monoclinic HfO2 [P21/c], Re on Hf's site, charge +2, spin 1/2, about C1 symmetry, nucleus: O with 1 Re at 1.89 Å and 2 Hf at 2.20 to 2.26 Å, 1.89 Å from the atom with the most spin / r2SCAN on HSE06 geometries (remark: in a test radical the isotropic part was over 25% off the all-electron value) / isotropic hyperfine parameter a for ¹⁷O -6.61 MHz / anisotropic ¹⁷O hyperfine coupling constant b (A∥ = a + 2b) -9.87 MHz